Formula & Case & Method & Remark & Indium-115 quadrupolar coupling C_Q [MHz] \\
\hline
amorphous In-Zn-O with In:Zn = 5:1 & In atom (bonded to 5 O at 2.05 to 2.19 Å), melt-quench model no. 7, without defects & r²SCAN with semicore states & such values missed their lab check, which had only other elements; a learned potential made the glass; the sign means little, as η is near 1 & 180 \\
amorphous In-Ga-Zn-O (In:Ga:Zn = 3:2:1) & In atom (bonded to 4 O; to 5 O without the defect; 2.41 Å from the defect) at an O vacancy with one H 2.0 Å away (charge -1; as H on metal; the missing O was bonded to 3 In and 1 Ga; the metals nearest to the vacant site are Ga at 1.8 Å, In at 1.8 Å, In at 2.2 Å, In at 2.4 Å and Ga at 3.8 Å) & LAK on r²SCAN geometries & such values missed their lab check, which had only other elements; a learned potential made the glass; it may ionize in a larger cell; metals trap two of the electrons, and in HSE06 such forms are almost never as stable as charge +1 & 182 \\